1. AuCu₂Ag (Pmmm, #47): r2SCAN meta-GGA (remark: doubtful: the average over energy may be far from the value at the Fermi level itself, and can even change the other way) density of states within about 0.2 eV of the Fermi level 0.269 states/eV per atom